First-principles data

Ti3BO (space group Cmcm), (011) slab by GGA-PBEsol -> surface energy per unit area 2.30 J/m^2